DFT results

rev-vdW-DF2 predicts that the reaction Ir(C2H4)2(Cp)* → Ir(C2H4)2* + (Cp)* on Ir(211) precovered with 7.7 O per nm² (lateral cell area: 1.82 nm²) (remark: the barrier may be too high, as the path starts above the reactants' lowest state; a lower path may have been missed; DFT didn't follow the whole path) has a r(Ir···C) of the scissile bond in the transition structure of 2.17 Å, a magnitude of the TS imaginary frequency with the slab atoms held fixed of 63 cm⁻¹, a net QTAIM charge on the adsorbate in the transition state of 0.90 e and a ZPE correction to the forward barrier of -0.04 eV.